{"compound": "silver sulfide Ag₅S₃", "space_group": "P1, triclinic", "method": "r2SCAN+rVV10", "crystallographic density Dx [g/cm3]": 6.79, "E_compound − E_competing phases [meV/atom]": 38, "atomization energy per atom [eV atom⁻¹]": 3.20}
{"compound": "GeWO₅", "space_group": "P2₁2₁2₁, orthorhombic", "method": "r2SCAN+rVV10", "crystallographic density Dx [g/cm3]": 5.35, "E_compound − E_competing phases [meV/atom]": 116, "atomization energy per atom [eV atom⁻¹]": 5.85}
{"compound": "Ta-W-Re compound TaWRe", "space_group": "I4mm, tetragonal", "method": "r2SCAN", "crystallographic density Dx [g/cm3]": 18.92, "atomization energy per atom [eV atom⁻¹]": 8.04, "DOS at EF [per eV per atom]": 0.41}
{"compound": "ScIn3O3", "space_group": "P-31m", "method": "r2SCAN", "crystallographic density Dx [g/cm3]": 5.88, "E_compound − E_competing phases [meV/atom]": 245, "atomization energy per atom [eV atom⁻¹]": 4.62}
{"compound": "Sc2MoN", "space_group": "P4/nmm", "method": "r2SCAN", "crystallographic density Dx [g/cm3]": 5.38, "E_compound − E_competing phases [meV/atom]": 19, "atomization energy per atom [eV atom⁻¹]": 5.70, "DOS at EF [per eV per atom]": 0.38}
{"compound": "GaGeBi₂", "space_group": "P3̄m1, trigonal", "method": "r2SCAN+rVV10", "crystallographic density Dx [g/cm3]": 7.69, "atomization energy per atom [eV atom⁻¹]": 2.99, "DOS at EF [per eV per atom]": 0.119}
{"compound": "mercury cadmium selenide Hg₂Cd₃Se₅", "space_group": "P3m1, trigonal", "method": "r2SCAN+rVV10", "crystallographic density Dx [g/cm3]": 6.57, "E_compound − E_competing phases [meV/atom]": 11, "atomization energy per atom [eV atom⁻¹]": 2.43, "DOS at EF [per eV per atom]": 0.00}
{"compound": "barium ruthenium zinc antimonide Ba₂Ru₂ZnSb₄", "space_group": "I4mm, tetragonal", "method": "r2SCAN", "crystallographic density Dx [g/cm3]": 6.94, "E_compound − E_competing phases [meV/atom]": 82, "atomization energy per atom [eV atom⁻¹]": 3.76, "DOS at EF [per eV per atom]": 0.24}
{"compound": "zinc indium sulfide Zn₂In₂S₅", "space_group": "P2₁/c, monoclinic", "system": "spin-restricted", "method": "r2SCAN+rVV10", "crystallographic density Dx [g/cm3]": 4.36, "atomization energy per atom [eV atom⁻¹]": 3.53}
{"compound": "TaSi", "space_group": "P213", "method": "r2SCAN", "crystallographic density Dx [g/cm3]": 11.00, "E_compound − E_competing phases [meV/atom]": 118, "atomization energy per atom [eV atom⁻¹]": 6.77, "DOS at EF [per eV per atom]": 0.30}
{"compound": "iron carbide Fe₆C", "space_group": "P3̄1m, trigonal", "method": "r2SCAN", "crystallographic density Dx [g/cm3]": 7.43, "E_compound − E_competing phases [meV/atom]": 171, "atomization energy per atom [eV atom⁻¹]": 4.92, "DOS at EF [per eV per atom]": 0.75}
{"compound": "sodium titanium vanadium oxide NaTiVO₅", "space_group": "P2₁/c, monoclinic", "system": "spin-restricted", "method": "r2SCAN", "crystallographic density Dx [g/cm3]": 3.23, "atomization energy per atom [eV atom⁻¹]": 5.88}
{"compound": "TaFeSi2", "space_group": "Cmce", "system": "no spin", "method": "r2SCAN", "crystallographic density Dx [g/cm3]": 9.46, "atomization energy per atom [eV atom⁻¹]": 5.92, "DOS at EF [per eV per atom]": 0.512}
{"compound": "Cr4Sb2P3", "space_group": "Pm", "method": "r2SCAN+rVV10", "crystallographic density Dx [g/cm3]": 5.90, "E_compound − E_competing phases [meV/atom]": 60, "atomization energy per atom [eV atom⁻¹]": 3.83, "DOS at EF [per eV per atom]": 0.24}
{"compound": "GaReI6", "space_group": "P-1", "method": "r2SCAN+rVV10", "crystallographic density Dx [g/cm3]": 5.01, "E_compound − E_competing phases [meV/atom]": 33, "atomization energy per atom [eV atom⁻¹]": 2.74}
{"compound": "ZrNb2O7", "space_group": "Ima2", "method": "r2SCAN+rVV10", "crystallographic density Dx [g/cm3]": 5.25, "E_compound − E_competing phases [meV/atom]": 47, "atomization energy per atom [eV atom⁻¹]": 7.09}
{"compound": "Sc-Ir-Ga-Al compound Sc₁₆IrGa₆Al₉", "space_group": "Fm3̄m, cubic", "method": "r2SCAN", "crystallographic density Dx [g/cm3]": 4.35, "atomization energy per atom [eV atom⁻¹]": 4.34, "DOS at EF [per eV per atom]": 0.347}
{"compound": "Zn2AuSbO6", "space_group": "C2/m", "method": "r2SCAN+rVV10", "crystallographic density Dx [g/cm3]": 6.82, "E_compound − E_competing phases [meV/atom]": 131, "atomization energy per atom [eV atom⁻¹]": 3.89}
{"compound": "SnVO2", "space_group": "Cmcm", "method": "r2SCAN+U+rVV10", "crystallographic density Dx [g/cm3]": 5.31, "E_compound − E_competing phases [meV/atom]": 144, "DOS at EF [per eV per atom]": 0.28}
{"compound": "Ni-Pd-Hg compound NiPd₄Hg₃", "space_group": "P4/mmm, tetragonal", "method": "r2SCAN", "crystallographic density Dx [g/cm3]": 13.76, "atomization energy per atom [eV atom⁻¹]": 2.96, "DOS at EF [per eV per atom]": 0.312}
{"compound": "LiAlHO", "space_group": "Pm", "system": "no spin", "method": "r2SCAN+rVV10", "crystallographic density Dx [g/cm3]": 2.19, "atomization energy per atom [eV atom⁻¹]": 4.22, "DOS at EF [per eV per atom]": 0.036}
{"compound": "copper scandium oxide Cu₄Sc₄O₉", "space_group": "P2₁/m, monoclinic", "method": "r2SCAN+U", "crystallographic density Dx [g/cm3]": 4.61}
{"compound": "Zr-Fe-Au compound Zr₅FeAu₂", "space_group": "Fmmm, orthorhombic", "method": "r2SCAN", "crystallographic density Dx [g/cm3]": 9.34, "E_compound − E_competing phases [meV/atom]": 114, "atomization energy per atom [eV atom⁻¹]": 5.27, "DOS at EF [per eV per atom]": 0.95}
{"compound": "yttrium cobalt titanium nitride Y₂CoTi₂N₅", "space_group": "Cm, monoclinic", "method": "r2SCAN", "crystallographic density Dx [g/cm3]": 5.96, "E_compound − E_competing phases [meV/atom]": 55, "atomization energy per atom [eV atom⁻¹]": 6.17, "DOS at EF [per eV per atom]": 0.09}
{"compound": "barium ruthenium phosphide Ba₃RuP₃", "space_group": "Cmce, orthorhombic", "method": "r2SCAN", "crystallographic density Dx [g/cm3]": 4.83, "E_compound − E_competing phases [meV/atom]": 212, "atomization energy per atom [eV atom⁻¹]": 4.21, "DOS at EF [per eV per atom]": 0.33}
{"compound": "Ni-Pd compound Ni₃Pd", "space_group": "P6₃/mmc, hexagonal", "method": "r2SCAN", "crystallographic density Dx [g/cm3]": 9.97, "E_compound − E_competing phases [meV/atom]": 80, "atomization energy per atom [eV atom⁻¹]": 4.44, "DOS at EF [per eV per atom]": 1.28}
{"compound": "ScNi4P2", "space_group": "Cmmm", "method": "r2SCAN", "crystallographic density Dx [g/cm3]": 6.65, "E_compound − E_competing phases [meV/atom]": 132, "atomization energy per atom [eV atom⁻¹]": 4.92, "DOS at EF [per eV per atom]": 0.61}
{"compound": "vanadium molybdenum selenide V₂MoSe₆", "space_group": "P6₃/mmc, hexagonal", "method": "r2SCAN+rVV10", "crystallographic density Dx [g/cm3]": 6.01, "E_compound − E_competing phases [meV/atom]": 14, "atomization energy per atom [eV atom⁻¹]": 4.37, "DOS at EF [per eV per atom]": 0.30}
{"compound": "magnesium manganese scandium oxide MgMnScO₄", "space_group": "P31m, trigonal", "method": "r2SCAN+U", "crystallographic density Dx [g/cm3]": 3.95, "E_compound − E_competing phases [meV/atom]": 40}
{"compound": "ruthenium indium antimonide Ru₂InSb₅", "space_group": "P2₁/c, monoclinic", "method": "r2SCAN+rVV10", "crystallographic density Dx [g/cm3]": 8.26, "E_compound − E_competing phases [meV/atom]": 58, "atomization energy per atom [eV atom⁻¹]": 3.97, "DOS at EF [per eV per atom]": 0.19}
{"compound": "magnesium tin antimonide MgSn₂Sb₂", "space_group": "P6₃/mmc, hexagonal", "method": "r2SCAN+rVV10", "crystallographic density Dx [g/cm3]": 5.91, "E_compound − E_competing phases [meV/atom]": 106, "atomization energy per atom [eV atom⁻¹]": 2.93, "DOS at EF [per eV per atom]": 0.29}
{"compound": "Ca4TiO5", "space_group": "R-3", "method": "r2SCAN+U", "crystallographic density Dx [g/cm3]": 3.60, "E_compound − E_competing phases [meV/atom]": 73}